First-principles data

mTASK predicts that trigonal CdPbTe₂ (P3m1, trigonal) has a calculated bandgap of 1.3 eV.
r²SCAN+D3(BJ)+SOC predicts that trigonal Mg₂HgSSe₂ (P3m1, trigonal) has a calculated bandgap of 1.0 eV.